Computed values

Q: What does r²SCAN give for Ca3Co4Ga4 (No. 217)?
A: The shear modulus μ is 41 GPa and the Young's modulus of elasticity is 103 GPa.

Task: estimate the r²SCAN result for alpha-Zr5Si4.
Answer: shear modulus μ 89 GPa and Young's modulus of elasticity 221 GPa

Task: estimate the r2SCAN+rVV10 result for YHg (No. 221).
Answer: shear modulus μ 32 GPa and Young's modulus of elasticity 85 GPa

Task: estimate the r²SCAN result for CoNi3Si4 (No. 6).
Answer: shear modulus μ 92 GPa and Young's modulus of elasticity 237 GPa

Task: estimate the r²SCAN result for Ti3VN4 (No. 221).
Answer: shear modulus μ 202 GPa and Young's modulus of elasticity 491 GPa

Q: What does r2SCAN+rVV10 give for La3YO (Pm-3m)?
A: The shear modulus μ is 31 GPa and the Young's modulus of elasticity is 77 GPa.

Task: estimate the r²SCAN result for Mn2Pd9Tl (No. 123).
Answer: shear modulus μ 48 GPa and Young's modulus of elasticity 130 GPa

Q: What does r²SCAN give for La2Rh2Au (No. 127)?
A: The shear modulus μ is 21 GPa and the Young's modulus of elasticity is 58 GPa.

Task: estimate the r²SCAN result for Cu2AlSe3 (Cc).
Answer: shear modulus μ 24 GPa and Young's modulus of elasticity 64 GPa

Task: estimate the r²SCAN result for LaNi2Cu2Al (No. 65).
Answer: shear modulus μ 47 GPa and Young's modulus of elasticity 123 GPa

Task: estimate the r2SCAN+rVV10 result for Cd2TeSe (No. 160).
Answer: shear modulus μ 14 GPa and Young's modulus of elasticity 38 GPa

Task: estimate the r2SCAN+rVV10 result for pilsenite (Bi4Te3).
Answer: shear modulus μ 22 GPa and Young's modulus of elasticity 55 GPa

Task: estimate the r²SCAN result for Ni6AlGe (No. 225).
Answer: shear modulus μ 101 GPa and Young's modulus of elasticity 261 GPa

Task: estimate the r²SCAN result for Sm2CuS (No. 63).
Answer: shear modulus μ 31 GPa and Young's modulus of elasticity 83 GPa

Q: What does r²SCAN give for Co8N (No. 225)?
A: The shear modulus μ is 100 GPa and the Young's modulus of elasticity is 261 GPa.

Q: What does r²SCAN give for MgPd6Al8 (No. 148)?
A: The shear modulus μ is 66 GPa and the Young's modulus of elasticity is 169 GPa.

Q: What does r2SCAN+rVV10 give for Y3Fe2Ru4 (P-1)?
A: The shear modulus μ is 37 GPa and the Young's modulus of elasticity is 103 GPa.

Task: estimate the r2SCAN+rVV10 result for Cd8Zn3AuTe12 (No. 1).
Answer: shear modulus μ 12 GPa and Young's modulus of elasticity 33 GPa

Q: What does r²SCAN give for YRhSn2 (Cmcm)?
A: The shear modulus μ is 38 GPa and the Young's modulus of elasticity is 102 GPa.

Task: estimate the r²SCAN result for Na3Cu2H6 (No. 139).
Answer: shear modulus μ 33 GPa and Young's modulus of elasticity 79 GPa

Q: What does r2SCAN+rVV10 give for Ga4Se3 (No. 58)?
A: The shear modulus μ is 26 GPa and the Young's modulus of elasticity is 64 GPa.

Task: estimate the r2SCAN+rVV10 result for US2O9 (P-1).
Answer: shear modulus μ 18 GPa and Young's modulus of elasticity 45 GPa

Task: estimate the r²SCAN result for Ho5SiS4 (No. 87).
Answer: shear modulus μ 60 GPa and Young's modulus of elasticity 148 GPa

Task: estimate the r2SCAN+rVV10 result for Na6MnTe4 (No. 186).
Answer: shear modulus μ 8 GPa and Young's modulus of elasticity 23 GPa